First-principles data

At the PBEsol level, RhCo4Ga5 (space group P4/mmm) shows a volume per atom of 11.9 Å3/atom.
At the r2SCAN level, Al<sub>Zn</sub> (site 2 of 3) in Ca<sub>6</sub>Zn<sub>5</sub>Ga (space group #12) (1 out of 15) shows a substitutional energy of -0.05 eV.
According to HSE06, neutral Ga<sub>i</sub> in In<sub>2</sub>GaAlP<sub>4</sub> (space group #38) (pure-element reservoirs, 32-atom supercell) (remark: doubtful: it includes the strain energy of another functional's geometry) has a formation energy E<sub>f</sub> of 3.86 eV.
At the HSEsol level, ScSeS (space group #12) shows a calculated VBM–CBM gap of 0.85 eV.